Calculated properties

HfO2 [Pca21], Sr on Hf's site next to Sr on Hf's site, charge -1, spin 1/2, about C1 symmetry, nucleus: Sr with 8 O at 2.31 to 3.12 Å, part of the defect, 3.35 Å from the atom with the most spin by HSE06 hybrid DFT (remark: the electron may be partly the host's own) → electric quadrupole coupling constant of strontium-87 -60.9 MHz, EFG asymmetry parameter η 0.76, net unpaired spin inside the atomic Voronoi polyhedron 0.000 electrons
hexagonal La2O3 [P-3m1, trigonal], strontium–hafnium defect pair (Sr_La–Hf_La), charge +1, spin 1/2, about C1 symmetry, nucleus: Sr with 6 O at 2.41 to 2.76 Å, part of the defect, 5.46 Å from the atom with the most spin by DD-PBE0 on HSE06 geometries (remark: a lower, rearranged state exists) → electric quadrupole coupling constant of strontium-87 78.6 MHz, net unpaired spin inside the atomic Voronoi polyhedron 0.000 electrons